Formula; Space group; Method; Average DOS within approximately ±0.4 eV of the Fermi level [states/eV per atom]
tetragonal PtNi3Ge2; P4mm; MS-PBEl; 0.285